amorphous Si3N4 with 4.3 NH2 and 4.3 NH per nm², Mo(CO)6 adsorbed on a full inhibitor layer of HCOOH (bound by HCOOH + NH2* → CHO2* + NH3; 4.3 per nm²), 1.16 nm² cell / transition-state theory on HSE06-D3(BJ)//r2SCAN+rVV10 (remark: not checked against measurements; one patch of a glass that a learned potential made; the slab has a lower form; with estimated vibrations) / Arrhenius activation energy of molecular desorption (250 °C) 0.52 eV / log10 of the rate constant of molecular desorption in s⁻¹ (150 °C) 10.2 / log10 of the rate constant of molecular desorption in s⁻¹ (250 °C) 11.4 / log10 of the rate constant of molecular desorption in s⁻¹ (350 °C) 12.2
amorphous HfO2 with 6.7 OH per nm², reaction O-[C6H11]* + HfCp(NMe2)3 → O-Hf(C5H5)(NMe2)2* + [C6H11]NMe2 (HfCp(NMe2)3 = (cyclopentadienyl)tris(dimethylamido)hafnium) at a full inhibitor layer of 3-hexyne (bound by hexyne + H* → C6H11*; 2.5 per nm²), 1.19 nm² cell / r2SCAN+rVV10 (remark: an unconfirmed saddle; one patch of a glass that a learned potential made) / reacting C-N distance at the transition state 1.94 Å / reacting Hf-O distance at the transition state 2.28 Å / reacting C-O distance at the transition state 1.39 Å / reacting Hf-N distance at the transition state 2.30 Å
wurtzite GaN doped with Ge (18.8% of cation sites), charge-compensated by cation vacancies (6.25% of cation sites), stress-free, one quasi-random Ga36Ge9N48 cell, single domain / DFT (r2SCAN) (remark: not checked against measurements) / piezoelectric constant e33 0.72 C/m² / piezoelectric constant e31 -0.39 C/m² / piezoelectric constant e15 -0.27 C/m² / piezoelectric constant e31,f of a clamped film -0.56 C/m²
gaseous ScCl3, name: scandium trichloride / binary-encounter-Bethe (BEB) theory on Hartree-Fock orbitals with an ωB97M-V threshold (remark: not checked against measurements; Hartree-Fock's electronic state may differ from DFT's) / peak total electron-impact ionization cross section 12.2 Å² / electron energy at the peak of the ionization cross section 71 eV
gas-phase dissociative ionization e⁻ + EtPO3H2 → CH3CH2PO2OH⁺ (rearranged) + H + 2 e⁻, parent molecule: ethylphosphonic acid / PBE0-D3(BJ)//ωB97X-D3(BJ) (remark: not checked against measurements) / thermochemical threshold energy at 0 K 12.19 eV
gaseous tungsten hexachloride (WCl6), W atom (bonded to 6 Cl), isolated molecule / r2SCAN on r2SCAN+rVV10 geometries / Bader charge of W (ground state) 2.50 e / Bader charge of W (with the core hole, counting its charge) 2.13 e
cubic W (wolfram) in Pm-3n, #223, bound vacancy–oxygen pair, the lowest of the inequivalent W sites, O next to 4 W / DFT (r2SCAN) / shortest O-W distance 2.08 Å / distance of O from the nearest ideal W site (a vacated one) 1.42 Å
gas-phase oxidative addition Ir(C2H4)Cp + NH3 → IrH(C2H4)(NH2)Cp / ωB97M-V//ωB97X-D3(BJ) / Eckart tunneling factor at the highest transition state (100 °C) 1 / Eckart tunneling factor at the highest transition state (200 °C) 1 / Eckart tunneling factor at the highest transition state (300 °C) 1 / Eckart tunneling factor at the highest transition state (400 °C) 1